When NiCr₃P₆O₂₄ (P1, triclinic) is calculated with r²SCAN+U, the number of 3d electrons per nickel atom in filled states is 8.0, the occupied Ni 3d band center relative to the Fermi level is -3.53 eV, the number of 3d electrons per chromium atom in filled states is 3.9, the occupied Cr 3d band center relative to the Fermi level is -3.75 eV, the number of 3p electrons per phosphorus atom in filled states is 1.0 and the occupied P 3p band center relative to the Fermi level is -5.39 eV. When orthorhombic HCl is calculated with r²SCAN+rVV10, the average H Bader charge is 0.37 e and the average Cl Bader charge is -0.37 e. We ran r²SCAN+rVV10 on Y₄Sb₂AsSe (P2/m, monoclinic) and found that its absorption cross section per unit volume of a small sphere in water from 400 to 700 nm is 11 μm²/μm³ and its absorption cross section per unit volume of a small sphere in water from 700 to 1350 nm is 7.4 μm²/μm³. When CoMgBr₄ (C2/m, monoclinic) is calculated with HSE06, the size of the largest magnetic moment inside any cobalt atomic sphere is 2.68 μ_B.